DFT results

r²SCAN with HSE06 band edges run on IrPTe (space group Pbca), vacancy on the tellurium sublattice (V_{Te}) (remark: further charges may be stable) finished: ZPL for capture of a valence-band hole (initial charge state 0) = 0.86 eV, structural relaxation energy after a defect of charge 0 captures a hole = 0.05 eV, vertical emission energy for radiative hole capture by the 0 state = 0.80 eV, full width at half maximum of the emission band at room temperature for hole capture at charge 0 = 0.12 eV
r2SCAN meta-GGA run on YbIn3 (space group Pm-3m), neutral Yb vacancy, Yb-rich finished: unrelaxed defect formation energy = 2.45 eV, net moment change = 0.0 μ_B
r²SCAN+U run on (110)-oriented manganese metasilicate surface (space group Pbcn), outermost layer O, subsurface Mn, from the bulk band edges finished: IP = 6.25 eV
r²SCAN+rVV10 run on CuCd3Cl8 (space group C2/m) finished: layer thickness between outermost atomic planes = 2.95 Å, interlayer spacing in the crystal = 5.80 Å, shortest interlayer contact = 3.58 Å
r²SCAN+U run on (100)-oriented SmVO3 surface (space group Pnma), outermost layer 2 O, subsurface Sm, from the bulk band edges (remark: 4f levels left out) finished: electron affinity χ = 3.00 eV
r²SCAN+rVV10 run on Hg2Ge2As3P (space group C2), (001) surface, ending in Hg over As finished: electron work function = 4.89 eV
r²SCAN with HSE06 band edges run on YSc3Se6 (space group P21/m) finished: n-type doping limit (E_CBM − EF) = -0.61 eV
r2SCAN meta-GGA run on (11-20)-oriented Ba3Rh(CN)3 surface (space group P63/m), outermost layer N (out of BaN), subsurface Ba, CN, Ba (out of BaN) and BaCN, from the bulk band edges finished: IP = 1.87 eV
r²SCAN+rVV10 with HSE06 band edges run on 2H-molybdenum disulphide (space group P63/mmc), sulfur-site iodine (I_{S}) finished: number of unpaired electrons per defect of charge +1 = 0.00, number of unpaired electrons per defect of charge 0 = 1, number of unpaired electrons per defect of charge -1 = 2
r²SCAN with HSE06 band edges run on Ba4Sb6O19 (space group I23), oxygen-site fluorine (F_{O}), Wyckoff site 2a, x = 0, y = 0, z = 0 finished: charge-state transition level (+/0) under the CBM = 0.05 eV
HSE06 hybrid DFT run on rutile tin dioxide (space group P42/mnm), indium-niobium pair (In_{Sn}–Nb_{Sn}) finished: binding energy for In_{Sn} (q = 0) + Nb_{Sn} (q = +1) → (In_{Sn}–Nb_{Sn}) (q = +1) (positive if bound) = 0.39 eV, binding energy for In_{Sn} (q = -1) + Nb_{Sn} (q = +1) → (In_{Sn}–Nb_{Sn}) (q = 0) (positive if bound) = 0.70 eV
r2SCAN meta-GGA run on (101)-oriented CoPd2Pt2 surface (space group I4/mmm), outermost layer Co, subsurface Pd and, on the other side, outermost layer Pd, subsurface Pt finished: γ_avg = 1.95 J/m^2, directionally averaged mean tensile surface stress f = 1.7 N/m
r2SCAN meta-GGA run on Si0.933Nb0.067C (space group F-43m), random solid solution finished: ΔH_mix = 80.0 meV/atom, alloy interaction parameter = 2.571 eV per shared site, net spin magnetic moment per atom = 0.03 μB/atom, theoretical density = 3.48 g/cm3, excess volume relative to Vegard's law = 0.5 %
r2SCAN meta-GGA run on (100)-oriented inverse Heusler Fe2CoGe surface, outermost layer FeCo, subsurface FeGe finished: electron work function = 3.88 eV
HSE06 hybrid DFT run on α-quartz SiO2 (space group P3221), Sb on Si's site finished: charge-state transition level (+/0) referenced to the VBM = 3.56 eV, charge-state transition level (+/0) under the CBM = 4.25 eV, charge-state transition level (0/−) referenced to the VBM = 4.13 eV, charge-state transition level (0/−) under the CBM = 3.68 eV
HSE06 hybrid DFT run on m-hafnia, indium-strontium pair (In_{Hf}–Sr_{Hf}) (remark: shallow levels aren't counted) finished: minimum stable defect charge q = -3 e